{"formula": "potassium copper bromide (K2CuBr3)", "sg": "Pnma", "case": "neutral Br vacancy (site 1 of 3), 48-atom cell", "xc": "r²SCAN", "net spin moment of the cell [μB]": 1, "largest spin moment on one atom [μB]": 0.177}
{"formula": "wolframite-type MoNiO4", "sg": "P2/c", "case": "Lu-for-Mo substitution, 1 in 8", "xc": "r²SCAN", "remark": "not the ground state", "net spin moment of the cell [μB]": 13, "largest spin moment on one atom [μB]": 1.612}